DFT results

Within r2SCAN molecular dynamics, one impact of a neutral 50 eV Ar atom on bare monoclinic HfO2(-111) (incident at 75° from the normal, on a line that passes 1.67 Å from Hf 0.9 Å below the top and 1.94 Å from O 0.4 Å below the top, slab at 0 K, depths below the host's highest atom, negative above it) (remark: one trajectory, not a mean) is found to have a projectile kinetic energy at 133.2 fs of 47.42 eV.

Within r2SCAN molecular dynamics, one impact of a neutral 50 eV Ar atom on α-cristobalite SiO$_2$(101) at 4.9 single silanols nm⁻² after addition of HCl (4.9 nm⁻²) (normal impact, aimed 0.1 Å from the top Si atom, perpendicular distances of the path 1.42 Å to Cl 2.3 Å above the top and 0.07 Å to H 0.8 Å above the top, slab temperature 0 K, depth zero at the host's highest atom, positive into the slab, negative above) (remark: one trajectory, not a mean) is found to have a projectile kinetic energy at 0.8 fs of 50.00 eV, a projectile kinetic energy at 5 fs of 49.89 eV, a projectile kinetic energy at 9.2 fs of 49.13 eV, a projectile kinetic energy at 13.4 fs of 45.85 eV, a projectile kinetic energy at 17.7 fs of 39.30 eV and a projectile kinetic energy at 22.4 fs of 36.50 eV.

One impact of a neutral 25 eV He atom on pristine tungsten (100) surface (incidence: normal, impact parameters: 1.16 Å and 1.63 Å (two first-layer W atoms), slab temperature: 0 K, depth origin: topmost host atom, positive downward) was studied in r2SCAN molecular dynamics (remark: one trajectory, not a mean), where its projectile kinetic energy at 400 fs equals 0.44 eV.

One impact of a neutral 25 eV Ar atom on initially bare TiN(100), after adding 8.4 Cl per nm² (along the surface normal, aimed 0.1 Å off the outermost atom (Cl), line of flight 0.10 Å from Cl located 2.2 Å above the top and 0.10 Å from Ti at the top, substrate at 0 K, depths positive below the host's highest atom, negative above) was studied in r2SCAN molecular dynamics (remark: one trajectory, not a mean), where its projectile kinetic energy at 62.6 fs equals 1.68 eV, its projectile kinetic energy at 85.7 fs equals 1.79 eV, its projectile kinetic energy at 108.1 fs equals 1.81 eV and its projectile kinetic energy at 129.8 fs equals 1.82 eV.

Within r2SCAN molecular dynamics, one impact of a neutral 25 eV Ar atom on H/Si(111) at 1 ML on top Si sites with 7.8 H atoms per nm² swapped for Cl (θ$_i$ = 0°, b = 1.72 Å from Cl at +2.1 Å and 1.72 Å from Si at 0 Å relative to the top, T$_{slab}$ = 0 K, depth positive below the host's top atom and negative above) (remark: one trajectory, not a mean) is found to have a projectile kinetic energy at 1.2 fs of 25.02 eV, a projectile kinetic energy at 7.1 fs of 24.96 eV, a projectile kinetic energy at 13 fs of 24.38 eV, a projectile kinetic energy at 19.1 fs of 21.99 eV, a projectile kinetic energy at 24.3 fs of 18.63 eV and a projectile kinetic energy at 25.7 fs of 17.85 eV.

One impact of a neutral 5 eV H atom on unpassivated a-InGaZnO$_4$ (normally incident, aim offset 0.1 Å from the highest In atom, line passing O (at the top) at 1.69 Å and In (1.2 Å below the top) at 0.10 Å, slab 0 K, depth origin at the host's highest atom, increasing downward, negative above) was studied in r2SCAN molecular dynamics (remark: one trajectory, not a mean; a learned potential made the glass), where its projectile kinetic energy at 12.4 fs equals 4.84 eV, its projectile kinetic energy at 14.5 fs equals 4.81 eV and its projectile kinetic energy at 16.6 fs equals 4.75 eV.